First-principles data

Within optB88-vdW//rev-vdW-DF2, CH3O adsorbed on Ir(111) precovered with 1.9 hfac per nm² (1.61 nm² cell, hfac: hexafluoroacetylacetonate) (remark: the same calculation in rev-vdW-DF2 missed its lab check on clean surfaces; the clean surface's cell may differ in width) is found to have a coverage-induced change in adsorption energy from the clean surface (positive if weaker) of -0.11 eV.
Within HSE06-D3(BJ)//r2SCAN+rVV10, the ligand transfer F* + SnCl4 → Cl* + SnFCl3, which hands Cl to a top Li atom (originally bonded to 5 F) on LiF(100) (1.18 nm² cell) (remark: not checked against measurements) is found to have a reactant adsorption energy before reaction (negative means binding) of -0.78 eV and a reaction energy at infinite separation of both reactants and products of 0.53 eV.
a shorted capacitor of polar (Pca21) Hf0.5Zr0.5O2 (001) between O-ended RuO2(100) electrodes (8 cation planes thick, ordered alloy, rutile RuO2 strained to fit the film, abrupt single-domain model, polarization counted from cubic fluorite, with 1 O added for each outermost cation at its top interface, polarized away from the top interface) was studied in RPBE on r2SCAN+rVV10 geometries (remark: the same calculation in HSE06 missed its lab check; sensitive to spin), where its electron Schottky barrier height with polarization pointing away from the interface equals 3.52 eV, its n-type Schottky barrier with polarisation pointing towards the interface equals 1.84 eV, its hole injection barrier at the electrode from which the polarization points away equals 0.63 eV and its hole injection barrier at the electrode to which the polarization points equals 2.32 eV.
Within rev-vdW-DF2, AlH2(EtCp) adsorbed on Al-terminated Ni2Al3(10-11) (remark: this method missed its lab check; an adsorbate's ring lies on the surface, and has nearly left its metal) is found to have an adsorption energy, with more negative values meaning stronger binding of -2.45 eV and a ΔE$_f$ (vs. Al(s), CH$_4$(g), H$_2$(g)) of 5.27 eV.
the loss of H⁺ from [TaO(H$_3$SiO$_4$)(OH)$_3$(H$_2$O)]⁻ to give [TaO(H$_2$SiO$_4$)(OH)$_3$(H$_2$O)]²⁻ in aqueous solution (ligand, in any protonation state: silicate) was studied in r2SCAN-D4/SMD//B3LYP-D4 with 12 explicit outer waters (remark: the same calculation in ωB97M-V/SMD missed its lab check; the method's mean absolute error on like measurements is 2.6 log units), where its pKa (25 °C) equals 7.3.
A surface Ta atom (bonded to 10 Ta, and to Ti of the adsorbate; level with the adsorbate-free surface's top heavy atom) beside the adsorbed product of the step Ti(NMe2)4 → Ti(NMe2)3* + NMe2* on bare Ta(110) surface (coverage = 0.81/nm2) was studied in r2SCAN+rVV10 (remark: the product may have lower forms), where its minimum bond distance r$_{min}$(Ta–Ta) equals 2.74 angstrom, its longest Ta-Ta bond distance equals 3.38 angstrom and its Ta–Ti(ads) bond length equals 2.75 angstrom.
Within r2SCAN+rVV10, the reaction Si-N + HBr → Si-Br + H-N of one molecule with one Si-N bond in amorphous Si4O5N2 (at one 1.73 Å bond picked as typical, with the attacked Si bonded to 2 O and 2 N, and the leaving N to 3 Si at angles of 107° and 129° to the bond) (remark: barely checked against measurements; a learned potential made the glass; probably about 0.2 eV too low, to judge by coupled cluster on molecules; the highest of 2 saddles; the attacked bond doesn't fully break) is found to have a transition state energy E$_{TS}$ (referenced to the free gas and pristine glass) of 1.58 eV and an E$_{act}$ with respect to the molecule's most favorable state next to the bond of 2.01 eV.
The (O$_{i}$–Vac$_{Al}$) defect complex in Al$_3$Y (P6$_3$/mmc) (in a hole beside the vacant site) was studied in DFT (PBEsol) (remark: not checked against measurements), where its relative formation energy of O (most stable site = 0) under extreme Al-rich conditions, at which a native defect forms at no energy cost equals 1.54 eV, its relative formation energy of O (most stable site = 0) under extreme Y-rich conditions, at which a native defect forms at no energy cost equals 0.53 eV and its formation energy above that of the most favorable O site, for chemical potentials at the middle of their allowed range equals 1.03 eV.
Within DFT (r2SCAN), Ni migration by the vacancy mechanism in theta-TaN (P-6m2) (path: the lowest for long-range travel within one plane, on Ta's site, paired with a vacancy of Ta) (remark: a rival form or path lies close; not checked against measurements) is found to have a migration volume (positive if pressure raises the barrier) of 1.4 Å^3, a strain derivative of the migration barrier for biaxial strain in the (001) plane (tensile positive) of -195 meV/%, a smallest signed change in migration barrier per unit tensile strain over all orientations, uniaxial stress along [100] of -111 meV/% and a maximum strain derivative of the migration barrier over orientations, uniaxial stress along [100] (tensile strain positive) of 14 meV/%.
A surface O atom (bonded to 3 Hf, and to Ga of the adsorbate; 3.2 Å below the adsorbate-free surface's top heavy atom) beside intact adsorbed GaMe3 on amorphous HfO$_2$ with 6.7 F atoms/nm² (coverage = 0.84/nm2) was studied in r2SCAN ΔSCF on r2SCAN+rVV10 geometries (remark: its lab check passed, but had no case like this; one small patch, and a learned potential made the glass; the surface is metastable, as it has a lower form), where its BE(O 1s) relative to E$_{vac}$ of the surface prior to adsorption (single-line experimental calibration) equals 536.27 eV, its O 1s binding energy shift relative to the substrate peak equals 0.64 eV, its initial-state term of ΔE$_B$(O 1s) relative to the substrate line equals 0.64 eV and its relaxation contribution to the O 1s chemical shift with respect to the substrate peak equals 0.00 eV.
A gain peak (mostly the symmetric C-H stretch of CH3 bonded to N; the lower in wavenumber of 2 such) in the infrared difference spectrum (after less before, reacting groups only, field normal to the surface, 20 cm-1 line width) of the step Hf(NMe2)4 → Hf(NMe2)3* + NMe2* on ruthenium(0001) carrying a quarter monolayer of oxygen in hcp hollows, (2×2) (1.0 nm² surface cell) was studied in r2SCAN+rVV10 (remark: not checked against measurements; the product may have lower forms), where its IR intensity gained per cell (single-line equivalent at equal height) equals 68 km/mol.
BP (F-43m) with a substitutional tellurium concentration of 2.7×10²¹ cm⁻³ (6.25% of the phosphorus sublattice) (periodically repeated neutral dopants, lattice constants fixed at the undoped r2SCAN values, no SOC) was studied in LAK on r2SCAN geometries (remark: not checked against measurements), where its number of conduction electrons per impurity atom equals 1.